cubic yttrium oxide, N-N pair (NO–NO), charge state +3, total spin 1/2, approximate point group C1; PBEsol on HSE06 geometries; net unpaired spin on all nitrogen atoms combined 0.81 electrons; net unpaired spin on all oxygen atoms combined 0.08 electrons; net unpaired spin on all yttrium atoms combined 0.11 electrons